Simulation summary

compound & space group & case & theory & remark & result \\
\hline
In₄TeSeS₂ & Pm, monoclinic & - & r2SCAN+D3(BJ) & - & hole effective mass m_h* harmonically averaged over directions 0.279 m0 \\
Ga2Al2Sb3As & Fmm2 & - & DFT (PBE) & doubtful: the gap is so narrow that the bands may be inverted & hole effective mass m_h* harmonically averaged over directions 0.079 m0 \\
lanthanum yttrium aluminum oxide (La₂YAlO₆) & P2₁, monoclinic & - & DFT (PBEsol) & - & hole effective mass m_h* harmonically averaged over directions 1.808 m0; ΔH_mix relative to La₃AlO₆ (Cmc21) and Y₃AlO₆ (Cmc21) 4.316 meV/atom \\
Y2Sc2HfZrO10 & Cm & - & r2SCAN meta-GGA & - & hole effective mass m_h* harmonically averaged over directions 1.791 m0; ΔH_mix relative to Y₄HfZrO₁₀ (Amm2) and Sc₄HfZrO₁₀ (Amm2) 15.70 meV/atom \\
2H-WSSe & - & - & PBE+D3(BJ) & - & hole effective mass m_h* harmonically averaged over directions 0.707 m0 \\
HfPtS₂Se₂ & Pm, monoclinic & atomically thin sheet, thickness 1 layer & DFT-LDA & - & hole effective mass m_h* harmonically averaged over directions 0.283 m0 \\
β-lithium gallium oxide & - & - & DFT (PBEsol) & - & hole effective mass m_h* harmonically averaged over directions 1.107 m0 \\
ordered ZnSe₀.₂Te₀.₈ & I4̄, tetragonal & - & DFT (PBE) & - & hole effective mass m_h* harmonically averaged over directions 0.198 m0 \\
ordered GaTe₀.₅Se₀.₅ & P3m1, trigonal & - & PBE+D3(BJ) & - & hole effective mass m_h* harmonically averaged over directions 0.119 m0; Voigt–Reuss–Hill shear modulus 18.76 GPa; VRH-averaged elastic modulus E 46.41 GPa; elastic constant C11 80.91 GPa; elastic constant C12 22.38 GPa \\
scandium aluminum indium nitride (Sc₂AlInN₄) & Pmm2, orthorhombic & - & DFT-LDA & doubtful & hole effective mass m_h* harmonically averaged over directions 0.561 m0 \\
LuSc5Ta2O14 & C2 & - & r2SCAN meta-GGA & - & hole effective mass m_h* harmonically averaged over directions 1.820 m0 \\
Hf3ZrSe6S2 & - & sheet & DFT (PBE) & - & hole effective mass m_h* harmonically averaged over directions 0.191 m0; mixing energy relative to isostructural Hf₃ZrS₈ and Hf₃ZrSe₈ sheets -1.267 meV/atom \\